[rev-vdW-DF2] the reaction N2H4* + Cl* → NH2NH* + HCl* on Mo(110) precovered with 5.3 Cl per nm², 1.12 nm² cell (remark: not checked against measurements; the layer rearranges into a higher form than its reference, and a lower one may exist; an adsorbed state may be short-lived): reaction energy (each species adsorbed separately) = 0.88 eV
[rev-vdW-DF2] dissociation of adsorbed BF2 into adsorbed BF and F on Ru(0001) (remark: not checked against measurements): reaction energy (each species adsorbed separately) = 0.15 eV